DFT results

Crystal & Symmetry & Functional & Result \\
\hline
TlTiV4S8 & C2/m, monoclinic & DFT-r2SCAN & size of the spin moment per titanium atom with spin-orbit interaction included 0.36 μ_B \\
W4MoO12 & P1, triclinic & r2SCAN+U & size of the spin moment per tungsten atom with spin-orbit interaction included 0.37 μ_B; size of the spin moment per molybdenum atom with spin-orbit interaction included 1.33 μ_B \\
BaAgPb2F8 & P-1, triclinic & DFT-r2SCAN & size of the spin moment per silver atom with spin-orbit interaction included 0.56 μ_B \\
Bi2CuRuO6 & P2_1/c, monoclinic & r2SCAN+U & size of the spin moment per ruthenium atom with spin-orbit interaction included 1.36 μ_B \\
TlCr(SO4)2 & P-3, trigonal & r2SCAN+U & size of the spin moment per chromium atom with spin-orbit interaction included 2.45 μ_B; net spin moment with SOC 3.00 μB per formula unit \\
Pa3PuO8 & Pm-3m, cubic & DFT-r2SCAN & size of the spin moment per protactinium atom with spin-orbit interaction included 0.17 μ_B; size of the spin moment per plutonium atom with spin-orbit interaction included 4.23 μ_B; net spin moment with SOC 5.47 μB per formula unit \\
MoFeIr6 & P4/mmm, tetragonal & DFT-r2SCAN & size of the spin moment per iron atom with spin-orbit interaction included 3.38 μ_B \\
UHSeS & R3m, rhombohedral & r2SCAN+rVV10 & size of the spin moment per uranium atom with spin-orbit interaction included 0.87 μ_B; net spin moment with SOC 0.94 μB per formula unit \\